Calculated properties

1. hexagonal Al5Mn (P-62m), +1.5% biaxial strain in the (0001) plane, other dimensions held: DFT (LDA) ΔE vs. the undeformed cell 6.033 meV/atom, direction-averaged in-plane stress σ_ip (positive for tension) 4.397 GPa
2. 2-MnP4, -1% biaxial strain in the (010) plane: DFT (PBEsol) ΔE vs. the undeformed cell 3.773 meV/atom, direction-averaged in-plane stress σ_ip (positive for tension) -4.357 GPa
3. α-Ti (P63/mmc), -2.4% biaxial strain in the (10-10) plane: EAM (force field) ΔE vs. the undeformed cell 12.38 meV/atom, direction-averaged in-plane stress σ_ip (positive for tension) -4.800 GPa
4. α-GeTe (R3m), +3% uniaxial strain along [11-20], other dimensions held: DFT (PBEsol) ΔE vs. the undeformed cell 7.336 meV/atom, axial stress under uniaxial loading (tensile positive) 2.884 GPa
5. c-AsB, -2% uniaxial strain along [001]: PET-OMAD-S+D3(BJ) (machine-learned potential) ΔE vs. the undeformed cell 3.334 meV/atom, axial stress under uniaxial loading (tensile positive) -3.980 GPa
6. rhombohedral CN2Zn (R-3m), -1.6% biaxial strain in the (11-20) plane: PBEsol+U ΔE vs. the undeformed cell 5.653 meV/atom, direction-averaged in-plane stress σ_ip (positive for tension) -5.267 GPa
7. tetragonal AlAs2In2N (I-4m2), +1% biaxial strain in the (001) plane: DFT (PBEsol) ΔE vs. the undeformed cell 1.320 meV/atom, direction-averaged in-plane stress σ_ip (positive for tension) 1.005 GPa
8. ZnAl2O4 spinel (Fd-3m), -3% biaxial strain in the (110) plane, other dimensions held: MS-PBEl ΔE vs. the undeformed cell 28.16 meV/atom, direction-averaged in-plane stress σ_ip (positive for tension) -15.71 GPa
9. wurtzite BP, -3% biaxial strain in the (0001) plane, other dimensions held: DFT (LDA) ΔE vs. the undeformed cell 34.34 meV/atom, direction-averaged in-plane stress σ_ip (positive for tension) -16.89 GPa
10. trigonal Al5As3InSb3 (P3m1), -0.5% biaxial strain in the (11-20) plane: DFT (r2SCAN) ΔE vs. the undeformed cell 0.544 meV/atom, direction-averaged in-plane stress σ_ip (positive for tension) -0.648 GPa
11. Ga2AlBP4 (P3m1), +3% biaxial strain in the (10-10) plane, other dimensions held: r²SCAN+rVV10+SOC ΔE vs. the undeformed cell 24.42 meV/atom, direction-averaged in-plane stress σ_ip (positive for tension) 6.747 GPa
12. monoclinic Ag2NiO4Pt (P2/m), +1.5% uniaxial strain along [010]: BEEF-vdW ΔE vs. the undeformed cell 1.611 meV/atom, axial stress under uniaxial loading (tensile positive) 2.655 GPa
13. rhombohedral Mg2S3Te2Zn3 (R3m), +2% uniaxial strain along [1-100]: AM05 ΔE vs. the undeformed cell 1.843 meV/atom, axial stress under uniaxial loading (tensile positive) 1.186 GPa
14. cubic BN (F-43m), +0.5% biaxial strain in the (111) plane: GFN1-xTB (tight binding) ΔE vs. the undeformed cell 0.947 meV/atom, direction-averaged in-plane stress σ_ip (positive for tension) 5.120 GPa
15. trigonal Al5As3InP3 (P3m1), -1% biaxial strain in the (0001) plane: PET-OMAD-S (machine-learned potential) ΔE vs. the undeformed cell 2.175 meV/atom, direction-averaged in-plane stress σ_ip (positive for tension) -1.571 GPa
16. rhombohedral Cd4S2Se3Zn (R3m), +2% biaxial strain in the (0001) plane, other dimensions held: DFT (r2SCAN) ΔE vs. the undeformed cell 7.774 meV/atom, direction-averaged in-plane stress σ_ip (positive for tension) 2.276 GPa